Calculations on a two-dimensional crystal of TlIn₂I₃ with PET-OMAD-S (machine-learned potential) yield an alloy formation energy referenced to the corresponding InI and TlI sheets of -1.213 meV per atom.